DFT results

Calculations on La₈RhIr₄ intermetallic [R3̄m, #166] with r2SCAN yield a volume of 31.5 Å³/atom.
Calculations on barium phosphide (Ba₄P) [R3̄m, #166] with r2SCAN yield a volume of 58.2 Å³/atom.